We ran DFT-PBEsol on the (101) surface plane of SrSc4Zn5 (P4/mmm, tetragonal) (10.0 Å film) and found that its work function φ is 3.41 eV.
We ran HSEsol on the (010) surface of La2InGe (Amm2) (6.9 Å film) (remark: doubtful: the cell's symmetry or starting geometry may have kept it from a lower structure) and found that its work function φ is 3.27 eV.
We ran DFT-HSE06 on the (10-10) surface plane of CaAu2AgZn2 (P-3m1, trigonal) (7.7 Å film) and found that its work function φ is 4.30 eV.
When the (110) surface plane of CoCu2Al2 (I4mm, tetragonal) (8.4 Å film) is calculated with HISS (remark: doubtful), the work function φ is 4.71 eV.
We ran DFT-PBEsol on the (0001) surface plane of Ag4In (R-3m, rhombohedral) (11.7 Å film) and found that its work function φ is 4.56 eV.
When the (111) surface plane of Na (Im-3m, cubic) (14.5 Å film) is calculated with DFT-r2SCAN (remark: doubtful: the k-mesh, or the interpolation on it, may be too coarse), the work function φ is 2.64 eV. As measured, Na (bcc, Im-3m) has a work function of 2.75 eV.
When the (11-20) surface plane of Sr2CuSi (R3m, rhombohedral) (4.2 Å film) is calculated with r2SCAN+SOC, the work function φ is 2.69 eV.
When the (100) surface plane of CaIn3Bi2 (C2/c, monoclinic) (10.6 Å film) is calculated with r2SCAN+SOC, the work function φ is 4.12 eV.
When the (10-10) surface plane of TaMo5 (P-3m1, trigonal) (7.7 Å film) is calculated with r2SCAN+D3(BJ)-ATM+SOC, the work function φ is 4.17 eV.
When the (001) surface of CaPdAs2 (Cmcm) (4.6 Å film) is calculated with optB88-vdW, the work function φ is 4.41 eV.
When the (11-20) surface plane of Ti3CoS6 (R-3, rhombohedral) (11.5 Å film) is calculated with rev-vdW-DF2, the work function φ is 5.51 eV.
We ran DFT-HSE06 on the (110) surface of Ba2Ir3O8 (C2/m) (16.7 Å film) and found that its work function φ is 3.58 eV.
We ran DFT-PBEsol on the (100) surface of NbW8 (I4/mmm) (14.3 Å film) and found that its work function φ is 4.43 eV.
We ran r2SCAN+D3(BJ) on the (001) surface of Mg2GaAl2 (P2/m) (13.8 Å film) and found that its work function φ is 4.22 eV.
When the (001) surface plane of VPt5Ni6 (Immm, orthorhombic) (11.3 Å film) is calculated with DFT-PBEsol, the work function φ is 5.29 eV.
When a (101) film of Y5RuAg4 (about 10 Å thick (on the ordered crystal's own axes), with Cu for the outermost Ag) is calculated with DFT-HSE06, the work function φ is 3.46 eV.
We ran DFT-PBEsol on the (110) surface plane of ZrV4Ru5 (P4/mmm, tetragonal) (6.3 Å film) and found that its work function φ is 4.62 eV.
When a (100) film of MoRu2Ni (about 8 Å thick ({11-20} on the underlying hexagonal axes)) is calculated with DFT-r2SCAN, the work function φ is 4.37 eV.
We ran DFT (LDA) on the (100) surface of CaRh2Ge2 (P4/nmm) (6.3 Å film) and found that its work function φ is 4.20 eV.
When the (100) surface plane of TaRhNiZn (I-4m2, tetragonal) (3.9 Å film) is calculated with DFT-HSE06, the work function φ is 4.60 eV.
When the (100) surface plane of Ba2TaS2Se2 (I4/mmm, tetragonal) (4.8 Å film) is calculated with DFT-PBEsol, the work function φ is 2.97 eV.
When a (110) slab of ordered Ta2W0.5Mo0.5 (about 9 Å thick, with Fe for the outermost W) is calculated with rev-vdW-DF2, the work function φ is 4.71 eV.
When the (110) surface of MnGaSi (I4/mmm) (8.3 Å film) is calculated with DFT-HSE06 (remark: doubtful), the work function φ is 4.38 eV.
When a (110) slab of CoPt5 (about 8 Å thick ({100} on the underlying cubic axes), with Fe for the outermost Co) is calculated with DFT-PBEsol, the work function φ is 5.53 eV.
When the (100) surface plane of AgAl3 (P4/nmm, tetragonal) (10.1 Å film) is calculated with TM, the work function φ is 4.21 eV.
We ran DFT-r2SCAN on the (11-20) surface of Mn2AuC (R-3m) (7.2 Å film) (remark: doubtful) and found that its work function φ is 4.23 eV.
We ran DFT-r2SCAN on a (100) slab of BaMnCoP2 (about 8 Å thick, with Ni for the outermost Mn) (remark: doubtful) and found that its work function φ is 3.66 eV.
When the (001) surface plane of ZrPdSb (Pnma, orthorhombic) (11.9 Å film) is calculated with r2SCAN+SOC, the work function φ is 3.75 eV.
We ran BEEF-vdW on the (100) surface plane of Mg5Sb (Cmmm, orthorhombic) (8.9 Å film) and found that its work function φ is 3.97 eV.
We ran DFT-r2SCAN on the (10-10) surface plane of MgCuP (P6_3mc, hexagonal) (10.2 Å film) and found that its work function φ is 4.23 eV.
When the (010) surface plane of Sr2ZnAl3 (Cm, monoclinic) (7.0 Å film) is calculated with DFT-HSE06, the work function φ is 3.07 eV.
When the (111) surface plane of Mg6Si2N (Fm-3m, cubic) (14.6 Å film) is calculated with DFT (LDA), the work function φ is 4.06 eV.